Calculated properties

A Te(Ga) (q = 0) center (site 4 of 4) in ordered GaTe0.25S0.75 (No. 156) (32-atom host supercell, chemical potentials taken from the elemental phases) was studied in r2SCAN+D3(BJ)-ATM, where its formation energy equals 3.77 eV.
Within TASK, Te2 Zr1 (No. 186) is found to have a density of states within about 0.4 eV of the Fermi level of 0.170 states/eV per atom.
Within HSE06, the (100) facet of C1 Mo1 N2 Nb3 (No. 71) (thickness t = 4.4 Å) (remark: doubtful: it includes the strain energy of another functional's geometry) is found to have a surface energy of 1.67 J/m².
Within rev-vdW-DF2, a freestanding sheet of Mn1 S2 (No. 186) (2-layer slab) is found to have a net magnetic moment of 0.93 μB per atom.